H interstitial in an amorphous In-Ga mixed oxide (In:Ga = 1:1 by moles of metal), 32 sampled electron trap sites, EF at the CBM / HISS (remark: a learned potential made the glass) / share of sites whose stable charge is +1 97 % / share of sites whose stable charge is -1 3 %
H at an interstitial site in amorphous In-Ga-Zn oxide (In:Ga:Zn = 1:2:1 at. ratio), 32 sampled electron trap sites, EF at the CBM / DD-PBE0 (remark: a learned potential made the glass) / share of sites whose stable charge is +1 56 % / share of sites whose stable charge is -1 44 %
V_O+H complex in a-GaZnO with Ga:Zn = 1:2, 21 sampled electron trap sites, EF at the CBM / HSE06 hybrid DFT (remark: a learned potential made the glass; not checked against measurements) / share of sites whose stable charge is +1 100 %
an O vacancy holding one H in amorphous In-Ga-Zn oxide (In:Ga:Zn = 1:4:1), 24 sampled sites that can trap electrons, Fermi level at the conduction band minimum / HISS (remark: a learned potential made the glass; not checked against measurements) / share of sites whose stable charge is +1 67 % / share of sites whose stable charge is -1 33 %
V_O+H complex in a-InZnO with In:Zn = 1:1, 15 sampled electron trap sites, EF at the CBM / DD-PBE0 (remark: a learned potential made the glass; not checked against measurements) / share of sites whose stable charge is +1 100 %
interstitial H in amorphous InGaZnO4 of low density (5.24 g/cm³), 32 sampled sites that can trap electrons, Fermi level at the conduction band minimum / HSE06 hybrid DFT (remark: a learned potential made the glass) / share of sites whose stable charge is +1 94 % / share of sites whose stable charge is -1 6 %
H at an interstitial site in amorphous In-Ga-Zn oxide (In:Ga:Zn = 4:2:3 at. ratio), 22 sampled electron trap sites, EF at the CBM / HSE06 (relaxed in HSE06) (remark: a learned potential made the glass) / share of sites whose stable charge is +1 100 %
O vacancy occupied by a single H atom in amorphous In-Ga-Zn-O (In:Ga:Zn = 1:1:4), 18 sampled electron trap sites, EF at the CBM / DD-PBE0 (remark: a learned potential made the glass; not checked against measurements) / share of sites whose stable charge is +1 94 % / share of sites whose stable charge is -1 6 %
V_O+H complex in a-GaZnO with Ga:Zn = 1:1, 24 sampled electron trap sites, EF at the CBM / HSE06 hybrid DFT (remark: a learned potential made the glass; not checked against measurements) / share of sites whose stable charge is +1 75 % / share of sites whose stable charge is -1 25 %
interstitial H in amorphous In-Ga-Zn oxide (In:Ga:Zn = 3:1:2), 28 sampled sites that can trap electrons, Fermi level at the conduction band minimum / DD-PBE0 (remark: a learned potential made the glass) / share of sites whose stable charge is +1 100 %
H interstitial in an amorphous In-Ga mixed oxide (In:Ga = 1:5 by moles of metal), 32 sampled electron trap sites, EF at the CBM / r2SCAN meta-GGA (remark: a learned potential made the glass) / share of sites whose stable charge is +1 100 %
an O vacancy holding one H in amorphous In-Ga-Zn oxide (In:Ga:Zn = 4:1:1), 17 sampled sites that can trap electrons, Fermi level at the conduction band minimum / r2SCAN meta-GGA (remark: a learned potential made the glass; not checked against measurements) / share of sites whose stable charge is +1 100 %
O vacancy occupied by a single H atom in a-In2O3, 8 sampled electron trap sites, EF at the CBM / HSE06 hybrid DFT (remark: a learned potential made the glass; not checked against measurements) / share of sites whose stable charge is +1 100 %
O vacancy occupied by a single H atom in amorphous In-Ga-Zn-O (In:Ga:Zn = 1:3:2), 24 sampled electron trap sites, EF at the CBM / r2SCAN meta-GGA (remark: a learned potential made the glass; not checked against measurements) / share of sites whose stable charge is +1 100 %
V_O+H complex in a-InZnO with In:Zn = 1:5, 17 sampled electron trap sites, EF at the CBM / HSE06 (relaxed in HSE06) (remark: a learned potential made the glass; not checked against measurements) / share of sites whose stable charge is +1 100 %
interstitial H in amorphous In-Zn oxide (In:Zn = 1:2), 28 sampled sites that can trap electrons, Fermi level at the conduction band minimum / HSE06 hybrid DFT (remark: a learned potential made the glass) / share of sites whose stable charge is +1 100 %
interstitial H in amorphous In-Ga-Zn oxide (In:Ga:Zn = 1:3:6), 32 sampled sites that can trap electrons, Fermi level at the conduction band minimum / HSE06 hybrid DFT (remark: a learned potential made the glass) / share of sites whose stable charge is +1 97 % / share of sites whose stable charge is -1 3 %
H at an interstitial site in amorphous In-Ga-Zn oxide (In:Ga:Zn = 3:2:1 at. ratio), 32 sampled electron trap sites, EF at the CBM / HISS (remark: a learned potential made the glass) / share of sites whose stable charge is +1 100 %
H at an interstitial site in amorphous In-Ga-Zn oxide (In:Ga:Zn = 2:1:2 at. ratio), 28 sampled electron trap sites, EF at the CBM / DD-PBE0 (remark: a learned potential made the glass) / share of sites whose stable charge is +1 96 % / share of sites whose stable charge is -1 4 %
H interstitial in an amorphous In-Ga mixed oxide (In:Ga = 3:1 by moles of metal), 32 sampled electron trap sites, EF at the CBM / r2SCAN meta-GGA (remark: a learned potential made the glass) / share of sites whose stable charge is +1 100 %
an O vacancy holding one H in amorphous In-Ga-Zn oxide (In:Ga:Zn = 2:3:1), 24 sampled sites that can trap electrons, Fermi level at the conduction band minimum / r2SCAN meta-GGA (remark: a learned potential made the glass; not checked against measurements) / share of sites whose stable charge is +1 100 %
an O vacancy holding one H in amorphous In-Zn oxide (In:Zn = 2:1), 18 sampled sites that can trap electrons, Fermi level at the conduction band minimum / r2SCAN meta-GGA (remark: a learned potential made the glass; not checked against measurements) / share of sites whose stable charge is +1 100 %